Calculated properties

Within r2SCAN+rVV10, a cubic BeSe(110)/rhombohedral Sb$_2$Te$_3$(0001) junction is found to have a work of separation per unit area of 0.235 J m⁻², a shortest interfacial contact distance of 3.68 Å and an interface dipole Δ of 0.0544 eV.
a cubic K$_2$SiF$_6$(110)/orthorhombic Sr$_2$Ta$_2$O$_7$(010) junction was studied in r2SCAN+rVV10, where its work of separation per unit area equals 0.527 J m⁻², its shortest interfacial contact distance equals 2.43 Å and its interface dipole Δ equals 0.288 eV.